First-principles data

alpha-quartz silica (No. 154), Ga_Si–B_Si center, charge -1, spin 1/2, about C1 symmetry, nucleus: O with 1 B at 1.53 Å and 1 Ga at 1.91 Å, with the most spin by HSE06 → p contribution to the site's PAW-sphere spin magnetisation 0.691 electrons
wurtzite GaN (P63mc), Ga on N's site, charge +2, spin 1, about C3v symmetry, nucleus: N with 4 Ga at 1.89 to 2.00 Å, 3.15 Å from the atom with the most spin, mean of 3 alike by HSE06 → p contribution to the site's PAW-sphere spin magnetisation 0.004 electrons
wurtzite zinc oxide, V_Zn–N_O center, charge 0, spin 1/2, about C1 symmetry, nucleus: O with 1 N at 1.37 Å and 2 Zn at 2.06 to 2.07 Å, part of the defect, 1.37 Å from the atom with the most spin by HSE06 (remark: this charge is never the stable one) → p contribution to the site's PAW-sphere spin magnetisation 0.178 electrons
theta-alumina (No. 12), N_O, charge 0, spin 1/2, on the O site with 3 Al at a mean 1.79 Å, about Cs symmetry, nucleus: O with 3 Al at 1.76 to 1.88 Å, 2.9 Å from the atom with the most spin by HSE06 → p contribution to the site's PAW-sphere spin magnetisation 0.016 electrons
monoclinic zirconia (No. 14), Cu_Zr, charge +2, spin 3/2, about C1 symmetry, nucleus: O with 3 Zr at 2.08 to 2.18 Å and 1 O at 2.28 Å, 4.97 Å from the atom with the most spin by HSE06 (remark: a lower, rearranged state exists; the ground state is unsure) → p contribution to the site's PAW-sphere spin magnetisation 0.216 electrons
w-aluminum nitride, V_Al–B_Al center, charge 0, spin 3/2, about C1 symmetry, nucleus: N with 3 Al at 1.86 to 1.88 Å, 3.76 Å from the atom with the most spin by HSE06 → p contribution to the site's PAW-sphere spin magnetisation 0.440 electrons
beta-silicon nitride, P_Si–O_N center, charge -1, spin 1/2, on the N site with 3 Si at a mean 1.73 Å, about C1 symmetry, nucleus: N with 2 Si at 1.73 to 1.74 Å and 1 P at 1.76 Å, 1.76 Å from the atom with the most spin by HSE06 (remark: this charge is never the stable one) → p contribution to the site's PAW-sphere spin magnetisation 0.023 electrons
monoclinic hafnium oxide, In_Hf, charge +1, spin 1, about C1 symmetry, nucleus: O with 2 Hf at 2.14 to 2.29 Å and 1 In at 2.21 Å, with the most spin by HSE06 (remark: a lower, rearranged state exists) → p contribution to the site's PAW-sphere spin magnetisation 0.672 electrons
β-Ga2O3 (C2/m), vacancy of O, charge +1, spin 1/2, on the O site with 3 Ga at a mean 1.91 Å, about Cs symmetry, nucleus: O with 3 Ga at 1.84 to 1.95 Å, 1.84 Å from the atom with the most spin, mean of 2 alike by HSE06 (remark: this charge is never the stable one) → p contribution to the site's PAW-sphere spin magnetisation 0.046 electrons
hafnon (hafnium silicate), V_Si, charge -2, spin 1, about C2 symmetry, nucleus: O with 1 Si at 1.62 Å and 2 Hf at 2.25 to 2.27 Å, 2.22 Å from the atom with the most spin, mean of 2 alike by HSE06 (remark: this charge is never the stable one) → p contribution to the site's PAW-sphere spin magnetisation 0.068 electrons
anatase titanium dioxide, Cu_Ti, charge +2, spin 5/2, about Cs symmetry, nucleus: O with 1 Cu at 2.01 Å and 2 Ti at 2.08 to 2.16 Å, 2.01 Å from the atom with the most spin, mean of 2 alike by HSE06 (remark: a lower, rearranged state exists) → p contribution to the site's PAW-sphere spin magnetisation 0.839 electrons
rutile tin dioxide, C_O, charge -1, spin 1/2, about C2v symmetry, nucleus: O with 3 Sn at 1.99 to 2.12 Å, 2.72 Å from the atom with the most spin by HSE06 → p contribution to the site's PAW-sphere spin magnetisation 0.001 electrons
InGaZnO4 (P2/m), Co on Ga's site, Ga and Zn ordered in rows, charge +1, spin 3/2, about Cs symmetry, nucleus: O with 1 Co at 1.84 Å and 3 In at 2.31 to 2.32 Å, 1.84 Å from the atom with the most spin by HSE06 (remark: the ground state is unsure) → p contribution to the site's PAW-sphere spin magnetisation -0.051 electrons